First-principles data

When MgNiO2 (I41/amd, tetragonal) is calculated with DFT (r2SCAN) (remark: not the ground state), the enthalpy of formation is -2.05 eV atom⁻¹.
We ran DFT (r2SCAN) on BaBiO6Pt (P312, trigonal) (uniaxial strain ∥ [11-20]: -0.5%) and found that its avg. transverse strain ε_T is 0.203 %.
When AsHKNa (P3m1, trigonal) is calculated with DFT (PBEsol), the enthalpy of formation is -0.33 eV atom⁻¹.
We ran hybrid DFT (HSE06) on Ru4Al3Ge (Pmmm) and found that its K_0 is 234 GPa.
When Ta4V2C3 (P3m1) (on the lattice of Ta4Nb2C3) is calculated with r2SCAN+SOC, the computed electronic band gap is 0.00 eV.
We ran DFT (PBEsol) on L12 Ir3Ti (Pm-3m, cubic) and found that its elastic stiffness coefficient c44 is 254.6 GPa, its Poisson's ratio (Hill) is 0.257, its polycrystalline longitudinal elastic wave velocity v_l is 5.624 km s⁻¹, its transverse acoustic velocity v_T in polycrystalline form is 3.216 km s⁻¹ and its Debye temperature (elastic) is 440.4 K.
We ran SevenNet-l3i5 (machine-learned potential) on ThCr2Si2-type As2BaRu2 (I4/mmm, tetragonal) and found that its mean atomic volume is 21.9 Å3/atom.
We ran DFT (PBEsol) on GaPdPt2 (P4/mmm, tetragonal) and found that its density of states within about 0.2 eV of the Fermi energy is 0.506 states/eV per atom, its Fermi-surface average of v_F is 6.415 10⁵ m/s, its Hill-averaged shear modulus G_H is 61.86 GPa, its aggregate Young's modulus Y (VRH) is 169.9 GPa, its elastic stiffness coefficient c11 is 326.7 GPa and its elastic stiffness coefficient c12 is 140.9 GPa.
When Au2BaSeSiTe3 (P1, triclinic) is calculated with evGW0@r2SCAN, the computed electronic band gap is 1.65 eV.
We ran hybrid DFT (HSE06) on AuCu2Zn (Pmmm) (remark: doubtful: the k-mesh, or the interpolation on it, may be too coarse) and found that its density of states within about 0.2 eV of the Fermi energy is 0.222 states/eV per atom and its Fermi-surface average of v_F is 12.20 10⁵ m/s.
When CaO3 (Aea2, orthorhombic) is calculated with mBJ, the hole eff. mass (directional harmonic avg.) is 2.646 m0.
When ordered Hf0.5Zr0.5AgCuAl (P-4m2, tetragonal) is calculated with WC, the mean atomic volume is 16.1 Å3/atom.